Simulation summary

1. Sc3NiGa3Si2 (space group P-62m): DFT-PBEsol bulk elastic modulus 111 GPa
2. Ta5In3 (space group Cmmm): DFT-PBEsol bulk elastic modulus 166 GPa
3. BaPdAgZn (space group R3m): MACE-MPA-0 (machine-learned potential) bulk elastic modulus 40 GPa
4. Cd2Be4S3Se3 (space group P3m1): DFT-HSE06 bulk elastic modulus 71 GPa
5. HgBe3S3Te (space group R3m): SevenNet-l3i5 (machine-learned potential) bulk elastic modulus 19 GPa
6. SrNi3 (space group R-3m): SevenNet-0 (machine-learned potential) bulk elastic modulus 65 GPa
7. TiSnPtTe6 (space group P3m1): rVV10 bulk elastic modulus 39 GPa
8. WVZrSnS8 (space group P-1): DFT-PBEsol bulk elastic modulus 38 GPa
9. CaAg2SiSe2S2 (space group C2): MACE-MPA-0 (machine-learned potential) bulk elastic modulus 33 GPa
10. Ca2Pt3Cu (space group R-3m): DFT-PBEsol bulk elastic modulus 133 GPa
11. SiGe (space group I212121): DFT-r2SCAN bulk elastic modulus 84 GPa
12. Cu3AgIn (space group Cm): DFT-PBEsol bulk elastic modulus 129 GPa
13. BaMgAg (space group P4/nmm): DFT-PBEsol bulk elastic modulus 25 GPa
14. Pt3In4 (space group Cmmm): DFT-PBEsol bulk elastic modulus 135 GPa
15. HgZn3S2Se2 (space group Cmm2): DFT-PBEsol bulk elastic modulus 67 GPa
16. La3ZnN (space group P4/mmm): DFT-PBEsol bulk elastic modulus 61 GPa
17. Lu10PN (space group P2/m): DFT-PBEsol bulk elastic modulus 56 GPa
18. Ca3PdAg2 (space group P4/mmm): DFT-PBEsol bulk elastic modulus 48 GPa
19. TaZr2S5Se (space group P3m1): rVV10 bulk elastic modulus 45 GPa
20. Ba2ZnCuP2 (space group P-6m2): DFT-HSE06 bulk elastic modulus 56 GPa
21. ordered Cd0.4Mg0.4Zn0.2Se (space group R3m): PET-MAD-S 1.6 (machine-learned potential) bulk elastic modulus 50 GPa
22. Y3Sb2S (space group P-3m1): DFT-PBEsol bulk elastic modulus 74 GPa
23. ZrOTe (space group P4/nmm): DFT-r2SCAN bulk elastic modulus 45 GPa
24. KCuS (space group P-6m2): SG4 bulk elastic modulus 47 GPa